[r²SCAN+rVV10] Mg3 Se4 Zn1 (P4̄3m), (1 1 0) surface, MgZnSe₂-terminated, with Mg₂Se₂ beneath, from the bulk band edges: ionisation energy = 6.58 eV
[r²SCAN+U] Ba2 Cr1 Nb1 O6 (P6₃/mmc), (101̄0) surface, terminated by 2 O, with half a layer of Ba₂Cr₄O₂ and 4 O beneath: local magnetic moment of the topmost Cr atoms = 2.25 μ_B
[HSE06] Ru1 S1 Sb1 (P2₁/c), sulfur vacancy: (1-/2-) charge transition level above the VBM = 0.79 eV, (1-/2-) charge transition level below the CBM = 0.75 eV
[PBE0] zinc(II) oxide, defect pair of substitutional magnesium on the zinc site and an oxygen vacancy: (2+/0) charge transition level above the VBM = 2.13 eV
[r²SCAN+rVV10 with HSE06 band edges] Al2SiTe (I-42d), interstitial H, in the growth that favours it most: defect formation energy at mid-gap = 1.38 eV
[r2SCAN] titanium pyroarsenate (C2/c): hull distance = 0.0 meV per atom, E_coh per atom = 4.92 eV atom⁻¹, ρ = 4.07 g/cc
[r²SCAN+rVV10] BaC₂O₄·2H₂O (P2₁/c), neutral hydrogen vacancy, Wyckoff position 4e at (0.46, 0.24, 0.47), H-rich limit: unrelaxed E_form = 3.26 eV, change in net magnetic moment = 1 μ_B
[r²SCAN+U] Ba2NdMoO6 (P-1), (1-11) surface, ending in O over O and O: specific surface energy = 0.88 J/m²
[r²SCAN+rVV10 with HSE06 band edges] As2 Ba2 Mg1 (Cmc2₁), magnesium self-interstitial, under the most favorable growth conditions for the defect (remark: further charges may be stable): formation energy E_f of the defect with charge +2 for a Fermi level at the top of the valence band = -0.45 eV, formation energy E_f of the defect with charge +1 for a Fermi level at the top of the valence band = 0.80 eV, formation energy E_f of the defect with charge 0 for a Fermi level at the top of the valence band = 1.88 eV
[r²SCAN+rVV10 with HSE06 band edges] rock-salt lead(II) selenide, substitutional cobalt on the lead site, under the most favorable growth conditions for the defect: formation energy E_f of the defect with charge +1 for a Fermi level at the top of the valence band = 1.83 eV, formation energy E_f of the defect with charge 0 for a Fermi level at the top of the valence band = 1.10 eV, formation energy E_f of the defect with charge -1 for a Fermi level at the top of the valence band = 1.93 eV
[r2SCAN] Cd2 Ge1 P4 Sn1 (I4̄), (1 1 0) surface, P-terminated, with CdSn beneath, from the bulk band edges: conduction band minimum below the vacuum level = 4.29 eV
[HSE06] wurtz-stannite Li₂CdSiS₄, lithium vacancy (remark: further charges may be stable): (1+/1-) charge transition level above the VBM = 0.94 eV, (1+/1-) charge transition level below the CBM = 2.92 eV